Within LDA, a (11-20)-oriented InSn surface (P-6m2) (t$_{film}$ = 14.6 Å) is found to have a density of states within about 0.2 eV of the Fermi level of 0.532 states/eV per atom. A thin (110)-oriented layer of Ir$_4$Rh$_4$Ni (~11 Å thick, indexed on the ordered crystal's axes, outermost Ir replaced by Pd) was studied in GGA-PBEsol, where its density of states within about 0.2 eV of the Fermi level equals 1.369 states/eV per atom. a (101)-oriented Ba$_9$In$_4$ surface (I4/m) (t$_{film}$ = 10.8 Å) was studied in LDA, where its density of states within about 0.2 eV of the Fermi level equals 0.920 states/eV per atom. Within HISS, a (11-20)-oriented RuNi surface (P3m1) (t$_{film}$ = 7.9 Å) is found to have a density of states within about 0.2 eV of the Fermi level of 0.642 states/eV per atom. Within GGA-PBEsol, a (001)-oriented Gd$_2$CoAl$_4$Ge$_2$ surface (I4/mmm) (t$_{film}$ = 9.7 Å) is found to have a density of states within about 0.2 eV of the Fermi level of 0.703 states/eV per atom and a largest spin moment on one atom of 6.932 μB. Within r²SCAN, a (10-10)-oriented HfPo surface (P6$_3$/mmc) (t$_{film}$ = 9.6 Å) is found to have a density of states within about 0.2 eV of the Fermi level of 0.700 states/eV per atom. Within HSE, a (100)-oriented HfNbPd surface (P4/nmm) (t$_{film}$ = 8.5 Å) is found to have a density of states within about 0.2 eV of the Fermi level of 0.581 states/eV per atom. a (110)-oriented Ca$_2$ZnGa$_6$ surface (C2/m) (t$_{film}$ = 15.1 Å) was studied in r2SCAN+D3(BJ), where its density of states within about 0.2 eV of the Fermi level equals 0.328 states/eV per atom. Au$_2$SnSb (R3m) was studied in vdW-DF-cx, where its density of states within about 0.2 eV of the Fermi level equals 0.435 states/eV per atom and its mean Fermi velocity equals 9.670 10⁵ m/s. FeCo$_8$ (I4/mmm) was studied in r²SCAN, where its density of states within about 0.2 eV of the Fermi level equals 0.681 states/eV per atom, its spin polarisation near the Fermi level equals -64.07 % and its largest spin moment on one atom equals 2.823 μB. a (110)-oriented Nb$_4$Mn$_5$Al surface (P4/mmm) (t$_{film}$ = 6.4 Å) was studied in r²SCAN, where its density of states within about 0.2 eV of the Fermi level equals 0.833 states/eV per atom, its spin polarisation near the Fermi level equals -19.57 % and its largest spin moment on one atom equals 2.928 μB. Within AM05, VCrFe$_2$ (F-43m) is found to have a density of states within about 0.2 eV of the Fermi level of 1.174 states/eV per atom, a spin polarisation near the Fermi level of 42.34 % and a largest spin moment on one atom of 1.821 μB. Within rVV10, V$_2$Te$_3$ (C2/m) is found to have a density of states within about 0.2 eV of the Fermi level of 0.727 states/eV per atom, a shear modulus (Hill average) of 17.04 GPa, a Young's modulus (Hill average) of 44.47 GPa and a Poisson's ratio (Hill average) of 0.305. Within GGA-PBEsol, a (100)-oriented Rh$_2$Pt$_5$ surface (C2/m) (t$_{film}$ = 8.6 Å) is found to have a density of states within about 0.2 eV of the Fermi level of 1.783 states/eV per atom. a (100)-oriented YNbSn surface (P4/nmm) (t$_{film}$ = 10.4 Å) was studied in HISS (remark: doubtful), where its density of states within about 0.2 eV of the Fermi level equals 0.335 states/eV per atom. a (110)-oriented Pd$_8$Sn surface (I4/mmm) (t$_{film}$ = 5.9 Å) was studied in GGA-PBEsol, where its density of states within about 0.2 eV of the Fermi level equals 1.276 states/eV per atom. a (001)-oriented Pd$_5$Ag$_2$ surface (C2/c) (t$_{film}$ = 10.7 Å) was studied in r²SCAN, where its density of states within about 0.2 eV of the Fermi level equals 1.452 states/eV per atom. Within r2SCAN+SOC, a (11-20)-oriented AuIn$_2$Sn$_2$Sb surface (R-3m) (t$_{film}$ = 10.8 Å) (remark: doubtful) is found to have a density of states within about 0.2 eV of the Fermi level of 0.485 states/eV per atom. The (110) surface of TiAu2Al (P4/mmm) (4.3 Å film) was studied in LDA (remark: doubtful), where its density of states within about 0.2 eV of the Fermi level equals 0.803 states/eV per atom and its spin polarisation near the Fermi level equals 7.54 %. Within vdW-DF-C09, a (100)-oriented Hf$_2$PdCu$_2$ surface (P4/mbm) (t$_{film}$ = 10.2 Å) is found to have a density of states within about 0.2 eV of the Fermi level of 0.809 states/eV per atom. A thin (111)-oriented layer of Ir$_3$Rh (around 9 Å in thickness) was studied in LDA (remark: doubtful), where its density of states within about 0.2 eV of the Fermi level equals 1.148 states/eV per atom. a (110)-oriented Sc$_5$Sb$_4$S surface (I4/mmm) (t$_{film}$ = 11.4 Å) was studied in SOGGA, where its density of states within about 0.2 eV of the Fermi level equals 0.278 states/eV per atom. a (10-11)-oriented Cu$_6$Zn surface (R-3) (t$_{film}$ = 12.7 Å) was studied in BEEF-vdW, where its density of states within about 0.2 eV of the Fermi level equals 0.301 states/eV per atom. a (110)-oriented TaRhCoZn surface (F-43m) (t$_{film}$ = 6.4 Å) was studied in r²SCAN, where its density of states within about 0.2 eV of the Fermi level equals 0.607 states/eV per atom, its spin polarisation near the Fermi level equals -2.28 % and its largest spin moment on one atom equals 1.236 μB.